InS [P63/mmc, No. 194] by GLLB-SC → calculated bandgap 1.92 eV [observed: InS (β, orthorhombic, Pnnm): band gap 2.07 eV (indirect)]
SnPb5S6 [P2/m] by r2SCAN → cell volume per atom 26.3 A^3/atom
FeBi2F8 [C2/m], +1.5% biaxial strain in the (001) plane by HSE06 → a-axis lattice constant 10.14 Å, cell length b 7.450 Å, unit-cell edge length c 4.717 Å, density 6.235 g/cc, mean NN distance 2.112 Å, shortest Bi nearest-neighbour distance 2.139 Å
V2HgZnO7 [C2/m, No. 12], C2 order with 67% unlike pairs by r2SCAN → lowest photon energy hν with α ≥ 10 μm⁻¹ 2.831 eV, spectral reflectance at 589 nm 20.38 %, real part of the complex refractive index at 589 nm 2.646, imaginary part of the refractive index at 589 nm 0.024, real part of the complex refractive index at 193 nm 1.751, imaginary part of the refractive index at 193 nm 1.483
HfIr7 [Fm-3m] by GFN1-xTB (tight binding) (remark: without LO-TO splitting) → highest optical phonon frequency at Γ 140 cm-1
SnTe2 [P63mc, No. 186], -3% biaxial strain in the (0001) plane, other dimensions held by rev-vdW-DF2 → energy relative to the unstrained structure 17.94 meV atom⁻¹, mean in-plane stress σ∥ (positive = tensile) -3.238 GPa
antiperovskite SnBa3O, +3% uniaxial strain along [001] by PBEsol → lowest optical phonon frequency at Γ (imaginary shown as negative) 37.82 cm-1
Ga2AuRh4Fe [P4/mmm, No. 123], +1.5% biaxial strain in the (001) plane by PBEsol → total magnetic moment per atom 0.56 μB/atom